DFT results

Y5AsP3 (space group R3m) was studied in HSE06, where its mean atomic volume equals 25 A^3/atom.

Within r²SCAN+U, SrFe5OsO11 (space group P-3m1) is found to have an enthalpy of formation of -1.8 eV per atom.

Within r2SCAN, the (010) surface of Mn2WN3 (space group Cm) (remark: perhaps lowered by a distortion) is found to have a surface energy σ of 1.2 J m-2.

Within r²SCAN+rVV10, Zr3AlN5 (space group C2/m) is found to have a mean atomic volume of 13 A^3/atom.

Within r2SCAN, CdK3CsAsP (space group R3m) is found to have a mean atomic volume of 40 A^3/atom.

Within r2SCAN, RuAuO2 (space group Cmc21) is found to have a ρ_calc of 10.89 g/cm^3, a decomposition energy (negative if stable) of 80 meV per atom, a cohesion energy of 4.66 eV per atom and a total density of states (TDOS) at EF of 0.33 per eV per atom.

Within r2SCAN, ReHfBa2N5 (space group Pnma) is found to have a ρ_calc of 7.83 g/cm^3, a decomposition energy (negative if stable) of -90 meV per atom and a cohesion energy of 5.86 eV per atom.

Mn2SiN3 (space group Cmc21) was studied in r2SCAN, where its magnetic moment equals 0.0 Bohr magnetons per atom.

Within r2SCAN, GaInCu2S4 (space group I-4) is found to have a ρ_calc of 4.59 g/cm^3, a decomposition energy (negative if stable) of 4 meV per atom and a cohesion energy of 3.78 eV per atom.

Fe3GaVO8 (space group Cm) was studied in r²SCAN+U, where its magnetic moment equals 0.5 Bohr magnetons per atom.

Within r2SCAN, FeMn6 (space group I4/mmm) is found to have a mean atomic volume of 14 A^3/atom.

Within r²SCAN+rVV10, Y2Cr2S5 (space group P2/c) is found to have an enthalpy of formation of -1.7 eV per atom.